{"compound": "Fe3Co3As", "space_group": "R-3m, no. 166", "method": "PBEsol", "cell volume per atom [Å³ per atom]": 13}
{"compound": "Cu3Ti3O8", "space_group": "R-3m, no. 166", "method": "r2SCAN", "cell volume per atom [Å³ per atom]": 12}